compound, symmetry, system, method, remark, result
TiRuNiAl, F-43m, -, optB88-vdW, -, computed band gap 0.0 eV
In2AsPSe6Te2, P1, -, PET-OMat-S (machine-learned potential), -, lowest optical phonon at the zone centre (negative if imaginary) 31.09 cm⁻¹
IrRh2Ga3, P4/mmm, -, hybrid DFT (HSE06), without LO-TO splitting, top optical phonon 258 cm-1
CoIn4, Pm-3m, -, HISS+SOC, -, computed band gap 0.0 eV
Al3P2As, P3m1, at 2 gigapascals, PET-OMat-S (machine-learned potential), -, volume 21 Å³/atom
NaInSnF6, P312, +1% biaxial strain parallel to (0001), WC, -, computed smallest direct gap 2.586 eV
ordered Mg0.5Hg0.5Se, Pmn21, -, AM05, -, volume 26 Å³/atom
2H-vanadium disulfide, P63/mmc, -, DFT (LDA), doubtful, volume 16 Å³/atom